{"compound": "In8TeSeS6", "space_group": "Cm", "method": "r²SCAN+D3(BJ)-ATM", "remark": "doubtful: it includes the strain energy of another functional's geometry", "energy of mixing from In4SeS3 and In4TeS3 in the Pm structure [meV/atom]": 2.246}